Computed values

Compound & Symmetry & Functional & Result \\
\hline
AgCoSc₂Sn₂ & P3m1, No. 156 & r2SCAN meta-GGA & Fermi-level density of states 0.49 per eV per atom \\
Bi6FeNb3O18 & P1 & r2SCAN+U & pressure derivative of the band gap 13.0 meV/GPa; calculated bandgap volume deformation potential αV -0.94 eV; calculated volume deformation potential of the minimum direct band gap -0.73 eV; logarithmic volume derivative of the magnetic moment 0.02; bulk modulus −V(∂P/∂V) 72.1 GPa \\
BaLaLiS₃ & Pnma, No. 62 & HSE06 hybrid DFT & calculated minimum direct band gap 2.70 eV; calculated Eg^SOC 2.67 eV \\
KPdRbSe₂ & Imm2, No. 44 & r2SCAN+rVV10 & electron band mass 0.65 m₀ \\
Bi₂CdS₄ & C2/m, No. 12 & r2SCAN+rVV10 shifted to the HSE06 gap & zero-frequency electronic refractive index 3.20; clamped-ion dielectric permittivity ε(∞) 10.3; refractive index at 589 nm 3.74; birefringence Δn at long wavelengths 0.199; birefringence (λ = 589 nm) 0.244; threshold energy for direct absorption of 1 per micrometer 2.31 eV \\
CsRbAu2Se2 & Amm2 & r2SCAN+rVV10 & energy spacing of the two uppermost valence bands 1.10 eV \\
Mo₂Na₂O₇ & Cmce, No. 64 & r2SCAN meta-GGA & electron band mass 2.30 m₀ \\
C₁₇H₇BrMnNO₄ & P1̄, No. 2 & r2SCAN+rVV10 & Mn quadrupolar coupling constant CQ (absolute value) 45.2 MHz; highest nuclear quadrupole resonance frequency of manganese 12.4 MHz; zz component of the Br electric-field-gradient tensor in its principal axis system 74.7 ×10²¹ V/m²; ηQ(Br) 0.08; Br quadrupolar coupling constant CQ (absolute value) 557 MHz; highest nuclear quadrupole resonance frequency of bromine 279 MHz \\
Y5In2O & Pnma & r2SCAN meta-GGA & partial DOS of Y 4d states at EF per eV and Y atom 0.65; partial DOS of In 5s states at EF per eV and In atom 0.007; partial DOS of In 5p states at EF per eV and In atom 0.22; partial DOS of O 2p states at EF per eV and O atom 0.034 \\
MgPd8Al2 & Immm & r2SCAN meta-GGA & C44 53.7 GPa; C55 68.3 GPa; C66 58.3 GPa \\
Sr2RhIrO6 & C2/m & r2SCAN meta-GGA & atomic volume 12.3 Å3/atom \\
AgLiTe₂Tl₂ & Ibam, No. 72 & r2SCAN+rVV10 & energy above hull (E_hull) 21 meV atom⁻¹; crystal binding energy relative to isolated atoms 2.90 eV per atom; ρ_calc 7.57 g/cm³; formation energy per atom including spin-orbit coupling -0.439 eV per atom \\
CoPd & P4/mmm, No. 123 & r2SCAN meta-GGA & shortest Co–Co bond length 2.64 Å; shortest Pd–Pd bond length 2.64 Å \\
B₄TaY & P6/mmm, No. 191 & r2SCAN meta-GGA & plasma frequency ωp 4.65 eV; root-mean-square Fermi velocity 7.77 ×10⁵ m/s; resistivity–mean free path product (ρλ) 18.5 ×10⁻¹⁶ Ω m²; ωp,min 3.68 eV; largest principal plasma frequency 5.06 eV; resistivity × MFP along the best axis 15.7 ×10⁻¹⁶ Ω m² \\
BaBr₃Tl & Cmcm, No. 63 & HSE06 hybrid DFT & calculated minimum direct band gap 4.66 eV; calculated Eg^SOC 4.18 eV; calculated minimum direct band gap with spin-orbit coupling 4.42 eV \\
Ga₂MgRh₂ & P4/mbm, No. 127 & r2SCAN meta-GGA & partial DOS of Rh 4d states at EF per eV and Rh atom 0.32; partial DOS of Ga 4s states at EF per eV and Ga atom 0.020; partial DOS of Ga 4p states at EF per eV and Ga atom 0.22 \\
Cu₂F₈Sn & C2/m, No. 12 & r2SCAN+U & Cu 3d PDOS per atom integrated over occupied states 9.1; VBM-referenced center of mass of the occupied Cu 3d partial DOS -3.01 eV; Sn 5s PDOS per atom integrated over occupied states 0.5; VBM-referenced center of mass of the occupied Sn 5s partial DOS -7.60 eV; Sn 5p PDOS per atom integrated over occupied states 0.6; VBM-referenced center of mass of the occupied Sn 5p partial DOS -4.99 eV \\
Fr₂Po₃Th & C2/m, No. 12 & r2SCAN+rVV10 & mean Bader basin volume V_Bader of Fr 47.1 Å^3; mean Bader basin volume V_Bader of Th 26.5 Å^3; mean Bader basin volume V_Bader of Po 57.5 Å^3 \\
AgCrCuF₆ & C2/c, No. 15 & r2SCAN+U & electron DOS effective mass 18 m₀; conduction-band effective DOS at 300 K 2e+21 cm⁻³; CB1–CB2 separation within the CBM spin channel 0.00 eV; mh* 9.9 m₀; hole DOS effective mass 7.2 m₀; valence band effective density of states Nv at 300 K 4.9e+20 cm⁻³ \\
Cs₃InO₃ & P2₁/c, No. 14 & r2SCAN+rVV10 shifted to the HSE06 gap & refractive index at 589 nm in a direction 36° from the a axis 1.86; refractive index for 589 nm light polarised parallel to the b-axis 1.89; 589 nm refractive index for polarization 41° off the c-axis 1.89 \\
Ge₂TaV₂Zr & P4mm, No. 99 & r2SCAN meta-GGA & unscreened free-carrier plasma energy ħω_p 3.29 eV; unscreened plasma energy (minimum over polarisation directions) 2.70 eV; lowest-energy plasmon 19.14 eV; percentage of solar radiation absorbed by an opaque slab 43 %; luminous transmittance T_lum for a 10 nm thin film 21 %; width of the hyperbolic region 0.00 eV \\
F₆K₂LaNa & P2₁/c, No. 14 & r2SCAN meta-GGA & F 2p PDOS per atom integrated over occupied states 5.7; VBM-referenced center of mass of the occupied F 2p partial DOS -0.68 eV \\
Rb2SiSe4 & C2/m & r2SCAN+rVV10 & energy spacing of the two uppermost valence bands 0.05 eV \\
VO2F & P1 & r2SCAN shifted to the HSE06 gap & zero-frequency electronic refractive index 2.15; clamped-ion dielectric permittivity ε(∞) 4.62; refractive index at 589 nm 2.25; birefringence Δn at long wavelengths 0.499; birefringence (λ = 589 nm) 0.567; constringence 16 \\
MgO₁₂Rh₃Y₄ & P1̄, No. 2 & r2SCAN meta-GGA & saturation magnetic polarisation Js 0.051 T; spin polarization at EF -94 % \\
Zr2AgAl2 & P4/mbm & r2SCAN meta-GGA & partial DOS of Zr 4d states at EF per eV and Zr atom 0.55; partial DOS of Ag 4d states at EF per eV and Ag atom 0.056; partial DOS of Al 3p states at EF per eV and Al atom 0.19 \\
Cl₆Fr₃Rh & C2/m, No. 12 & r2SCAN+rVV10 & b-axis hole mass mh,b 11 m₀; mh* (2° from a) 16 m₀; mh at 2° to the (001) plane normal 40 m₀ \\
RbCu2Sc3Te6 & C2/m & r2SCAN+rVV10 & shortest Cu–Cu bond length 2.58 Å; closest Cu–Te contact distance 2.59 Å; closest Cu–Sc contact distance 2.80 Å; closest Sc–Te contact distance 2.89 Å; closest Rb–Te contact distance 3.81 Å \\
YPd2Ge2 & P4/nmm & r2SCAN meta-GGA & R at λ = 450 nm 40 %; R at λ = 550 nm 48 %; R at λ = 633 nm 62 %; R at λ = 650 nm 63 % \\
Cl₆CuKV & C2, No. 5 & r2SCAN+U+rVV10 & electron band mass 8.80 m₀ \\
LiP & P212121 & HSE06 hybrid DFT & calculated band gap Eg 1.68 eV \\
CsF₈Tc & P4/nmm, No. 129 & r2SCAN meta-GGA & Cs 5p PDOS per atom integrated over occupied states 6.0; VBM-referenced center of mass of the occupied Cs 5p partial DOS -3.68 eV; Tc 4d PDOS per atom integrated over occupied states 3.8; VBM-referenced center of mass of the occupied Tc 4d partial DOS -5.38 eV; F 2p PDOS per atom integrated over occupied states 5.4; VBM-referenced center of mass of the occupied F 2p partial DOS -2.07 eV \\